Computed values

GGA-PBEsol predicts that Si substituting for Sn in Be2Sn2P3As (C2) (1 in 12) has an energy of substitution of -0.30 eV.
rVV10 predicts that In_Si in SiBiSe3 (R-3, #148) (1 in 6) has an energy of substitution of 0.74 eV.